Computed values

* dissociation of adsorbed ScCl into adsorbed Sc and adsorbed Cl on Al/Sc-terminated Al3Sc(111): rev-vdW-DF2 (remark: the saddle has no imaginary mode on a rigid slab) Sc-Cl distance in the transition state (breaking bond) 4.44 Å, net Bader charge on the adsorbate in the transition state 0.07 e, zero-point correction to the forward barrier -0.01 eV